{"compound": "Zn/Hf co-substituted AlN in the layered hexagonal phase, kept flat, with cation-site fractions of 16.7% and 16.7%, respectively", "system": "ε_xx = ε_yy = +1% referred to the wurtzite phase's (0001) plane, one SQS realization, Al₃₂Zn₈Hf₈N₄₈", "method": "r2SCAN+rVV10", "volume per cation site [Å³]": 20.76, "c/a ratio": 1.402, "mean in-plane stress (positive if tensile) [GPa]": -19.2}
{"compound": "Be/Zr co-doped zinc-blende GaN (16.7% Be and 16.7% Zr, as fractions of cation sites)", "system": "zero pressure, one Ga₃₂Be₈Zr₈N₄₈ SQS", "method": "r2SCAN+rVV10", "volume per cation site [Å³]": 22.65}
{"compound": "polar orthorhombic (Pca21) Hf0.5Zr0.5O2 with Zn on 3.12% of the cation sites and compensating vacancies on 1.56% of the O sites", "system": "(111) film at -2% biaxial strain, one quasi-random Zr16Hf15ZnO63 cell, uniform polarization reversal with oxygen crossing the cation planes, through Pbcm", "method": "r2SCAN+rVV10", "volume per cation site (at the transition state) [Å³]": 32.29, "theoretical band gap (at the transition state) [eV]": 3.78}
{"compound": "zinc blende Zn₀.₆₇Mg₀.₃₃O doped with 8.33% Ca on the cation sites", "system": "zero pressure, one Zn₂₈Mg₁₆Ca₄O₄₈ SQS", "method": "r2SCAN+rVV10", "volume per cation site [Å³]": 24.18}
{"compound": "nonpolar orthorhombic Pbcn HfO₂ co-doped with 12.5 cat.% Al and 6.25 cat.% Si and charge-compensated by vacancies on 3.12% of the oxygen sites", "system": "zero pressure, one Hf₂₆Al₄Si₂O₆₂ SQS", "method": "r2SCAN+rVV10", "volume per cation site [Å³]": 34.05}
{"compound": "polar orthorhombic (Pca21) Hf0.5Zr0.5O2 with Y on 12.5% of the cation sites and compensating vacancies on 3.12% of the O sites", "system": "(111) film at +2% biaxial strain, one quasi-random Hf14Zr14Y4O62 cell, uniform polarization reversal with oxygen crossing the cation planes, through Pbcm", "method": "r2SCAN+rVV10", "remark": "the polar phase is strongly distorted", "volume per cation site (at the transition state) [Å³]": 34.47, "theoretical band gap (at the transition state) [eV]": 3.70}
{"compound": "polar Pca2₁ ZrO₂ with cation-site fractions of 6.25% Mg and 6.25% Mo", "system": "zero pressure, one Zr₂₈Mg₂Mo₂O₆₄ SQS", "method": "r2SCAN+rVV10", "volume per cation site [Å³]": 33.59, "mean polar displacement of the anions from their fluorite sites [Å]": 0.272}
{"compound": "planar-constrained hexagonal h-Zn₀.₆₇Mg₀.₃₃O doped with Zr on 4.17% of cation sites and charge-balanced by 4.17% cation vacancies", "system": "zero pressure, one Zn₂₈Mg₁₆Zr₂O₄₈ SQS", "method": "r2SCAN+rVV10", "volume per cation site [Å³]": 22.51, "c/a ratio": 1.267}
{"compound": "polar o-Hf₀.₅Zr₀.₅O₂ with 6.25% of the cations replaced by Ba and 3.12% of the O sites left vacant as compensation", "system": "(111) thin film, in-plane biaxial strain -2%, one Hf₁₅Zr₁₅Ba₂O₆₂ quasirandom supercell, homogeneous ferroelectric switching along the Pbcm path in which O²⁻ penetrates the cation planes", "method": "r2SCAN+rVV10", "volume per cation site (at the transition state) [Å³]": 33.15, "theoretical band gap (at the transition state) [eV]": 4.09}
{"compound": "Zn/Sn co-substituted AlN in the layered hexagonal phase, kept flat, with cation-site fractions of 25% and 25%, respectively", "system": "zero pressure, one Al₂₄Zn₁₂Sn₁₂N₄₈ SQS", "method": "r2SCAN+rVV10", "volume per cation site [Å³]": 22.75, "c/a ratio": 1.322}
{"compound": "ZnO (wurtzite), Mn content 8.33% of cation sites", "system": "zero stress, one Zn₄₄Mn₄O₄₈ SQS supercell, coherent switching path through the planar layered-hexagonal structure", "method": "r2SCAN+rVV10", "volume per cation site (at the transition state) [Å³]": 22.62, "c/a ratio (at the transition state)": 1.298}
{"compound": "vacancy-compensated layered hexagonal Zn₀.₆₇Mg₀.₃₃O (buckling fixed at zero, 8.33 cation% Li, 4.17% of O sites vacant)", "system": "zero pressure, one Zn₂₈Mg₁₆Li₄O₄₆ SQS", "method": "r2SCAN+rVV10", "volume per cation site [Å³]": 22.20, "c/a ratio": 1.248}
{"compound": "GaN (wurtzite), Nd content 25% of cation sites", "system": "no applied stress, one quasirandom Ga₃₆Nd₁₂N₄₈ supercell, lowest-energy route found for polarity inversion of 48 f.u., path unconstrained", "method": "r2SCAN+rVV10", "remark": "the saddle is unconfirmed; 4f levels left out", "volume per cation site (at the transition state) [Å³]": 26.84, "c/a ratio (at the transition state)": 1.625, "theoretical band gap (at the transition state) [eV]": 1.70}
{"compound": "Sr/Hf co-doped zinc-blende GaN (4.17% Sr and 4.17% Hf, as fractions of cation sites)", "system": "zero pressure, one Ga₄₄Sr₂Hf₂N₄₈ SQS", "method": "r2SCAN+rVV10", "volume per cation site [Å³]": 23.54}
{"compound": "orthorhombic Pca2₁ Hf₀.₅Zr₀.₅O₂", "system": "ε = +2% (biaxial), (101) film, Hf₁₆Zr₁₆O₆₄ SQS supercell, uniform P reversal, spacer and polar layers trading places", "method": "r2SCAN+rVV10", "remark": "another path to the same state is lower", "volume per cation site (at the transition state) [Å³]": 36.16, "theoretical band gap (at the transition state) [eV]": 5.05}
{"compound": "Ce-doped antipolar orthorhombic Pbca HfO₂ with 12.5% of the cation sites occupied by Ce", "system": "in-plane cell vectors of the polar phase's (001) plane scaled by +2% biaxial strain, own orientation of lowest energy, one special quasi-random Hf₂₈Ce₄O₆₄ cell", "method": "r2SCAN+rVV10", "volume per cation site [Å³]": 34.59, "mean in-plane stress (positive if tensile) [GPa]": 7.3}
{"compound": "wurtzite GaN with Zn on 16.7% of the cation sites and Si on 16.7% of the cation sites", "system": "(0001) film at 0% biaxial strain, one quasi-random Ga32Zn8Si8N48 cell, uniform polarization reversal through the layered hexagonal structure", "method": "r2SCAN+rVV10", "volume per cation site (at the transition state) [Å³]": 21.57, "c/a ratio (at the transition state)": 1.596, "theoretical band gap (at the transition state) [eV]": 1.91}
{"compound": "polar orthorhombic (Pca21) HfO2 with Ca on 6.25% of the cation sites and compensating vacancies on 3.12% of the O sites", "system": "clamped to the polar phase's (111) plane at +2% biaxial strain, in its own lowest orientation, one quasi-random Hf30Ca2O62 cell", "method": "r2SCAN+rVV10", "volume per cation site [Å³]": 34.17, "mean in-plane stress (positive if tensile) [GPa]": 6.2}
{"compound": "(Be, Si)-codoped AlN in the rocksalt structure (8.33% and 8.33% of cation sites, respectively)", "system": "zero pressure, one Al₄₀Be₄Si₄N₄₈ SQS", "method": "r2SCAN+rVV10", "volume per cation site [Å³]": 16.08}
{"compound": "polar orthorhombic (Pca21) Hf0.5Zr0.5O2 with Ho on 18.8% of the cation sites and compensating vacancies on 4.69% of the O sites", "system": "stress-free, one quasi-random Hf13Zr13Ho6O61 cell", "method": "r2SCAN+rVV10", "remark": "the polar phase is strongly distorted; a more distorted form of the stress-free polar phase is lower", "volume per cation site [Å³]": 34.42, "mean polar displacement of the anions from their fluorite sites [Å]": 0.185}
{"compound": "polar orthorhombic (Pca21) HfO2 with Sr on 3.12% of the cation sites and compensating vacancies on 1.56% of the O sites", "system": "clamped to the polar phase's (001) plane at +2% biaxial strain, in its own lowest orientation, one quasi-random Hf31SrO63 cell", "method": "r2SCAN+rVV10", "volume per cation site [Å³]": 34.03, "mean in-plane stress (positive if tensile) [GPa]": 5.6}
{"compound": "non-polar orthorhombic (Pbcn) HfO2 with La on 3.12% of the cation sites and P on 3.12% of the cation sites", "system": "stress-free, one quasi-random Hf30LaPO64 cell", "method": "r2SCAN+rVV10", "volume per cation site [Å³]": 36.44}
{"compound": "Sr/Ti co-doped zinc-blende AlN (12.5% Sr and 12.5% Ti, as fractions of cation sites)", "system": "zero pressure, one Al₃₆Sr₆Ti₆N₄₈ SQS", "method": "r2SCAN+rVV10", "volume per cation site [Å³]": 23.28}
{"compound": "planar-constrained hexagonal h-ZnO doped with Zr on 2.08% of cation sites and charge-balanced by 2.08% cation vacancies", "system": "zero pressure, one Zn₄₆ZrO₄₈ SQS", "method": "r2SCAN+rVV10", "volume per cation site [Å³]": 22.53, "c/a ratio": 1.302}